When NaLi<sub>17</sub>O<sub>9</sub> (Imm2, no. 44) is calculated with r²SCAN, the shear modulus μ is 58 GPa and the Young's modulus is 140 GPa. When Zr<sub>4</sub>MoGe<sub>3</sub> (I4/mcm, no. 140) is calculated with LDA, the mean E<sub>vac</sub> for a set of vacancies is 2.16 eV. We ran HSE06 with spin-orbit coupling where it matters, at 300 K on β-silver gallate and found that its density of states effective mass for electrons m<sub>de</sub> with the HSE06 hybrid functional is 0.28 m_e. We ran the study of doping limits (r2SCAN, against HSE06's band edges) on LiCu<sub>2</sub>AsS<sub>4</sub> (I-4, no. 82) and found that its n-type doping limit (E<sub>CBM</sub> − E<sub>F</sub>) is 0.30 eV. When L12 ZrIr<sub>3</sub> is calculated with r²SCAN, the shear modulus μ is 166 GPa and the Young's modulus is 417 GPa. When HfZrAgH<sub>3</sub> (P4/nmm, no. 129) is calculated with r²SCAN, the magnetic moment is 0.0 μB/atom. When Ga<sub>12</sub>O<sub>17</sub>S (Cm, no. 8) is calculated with r²SCAN, the incompressibility is 178 GPa. We ran r²SCAN on Tl2Sc6Sb3Se6 (P-31m) and found that its shear modulus μ is 23 GPa and its Young's modulus is 59 GPa. We ran r²SCAN on CrPa<sub>2</sub>O<sub>8</sub> (P-1, no. 2) and found that its magnetic moment is 0.0 μB/atom. We ran HSE06 on CuGe2P3 (Cc) and found that its calculated E<sub>g</sub>^dir is 1.09 eV. Experimentally, CuGe2P3 (E1, F-43m) has an optical gap of 0.9 eV (powder, 300 K, diffuse reflection). We ran r²SCAN on Cs4NaSnWO3F9 (P21/m) and found that its ΔE<sub>f</sub> is -2.9 eV/atom. When PbMg<sub>3</sub>Ti<sub>4</sub>O<sub>12</sub> (R-3, no. 148) is calculated with r²SCAN, the incompressibility is 54 GPa.